DFT results

At the DFT-PBEsol level, VRuCoGa (space group F-43m) shows a density of states N(E) averaged over approximately EF ± 0.2 eV of 0.897 states/eV per atom, a ⟨vF⟩ of 1.814 10⁵ m/s, a spin polarization ratio near the Fermi energy of 79.91 %, a VRH shear modulus G of 65.39 GPa, a modulus of elasticity (Hill average) of 179.7 GPa and an elastic stiffness constant C11 of 276.4 GPa.
According to DFT-HSE06, the (11-20) surface of Ti4C3O (space group R-3m) (d_slab = 7.6 Å) (remark: doubtful: it includes the strain energy of another functional's geometry) has a γ_surf of 3.20 J m-2.